Simulation summary

Task: estimate the r2SCAN with spin–orbit coupling + Boltzmann transport result for D1a WNi₄ (remark: the same calculation in r2SCAN missed its lab check).
Answer: electron mean free path λ along a at 295 K, from the ρλ product and the phonon-limited resistivity 4.32 nm, EMFP at 295 K, ∥ c (ρλ product / phonon-limited resistivity) 4.59 nm, current-weighted average electronic mean free path in the a direction at 295 K 4.97 nm and c-axis electron mean free path at 295 K (current-weighted average) 5.15 nm